Computed values

r²SCAN run on low-density non-crystalline InGaZnO4 (mass density 4.75 g/cm³), O atom (bonded to 3 Ga at 1.85 to 1.94 Å), pristine, quenched model 1 (remark: such values missed their lab check; a learned potential made the glass) finished: C_Q(¹⁷O) = 4.09 MHz, quadrupole asymmetry parameter η = 0.42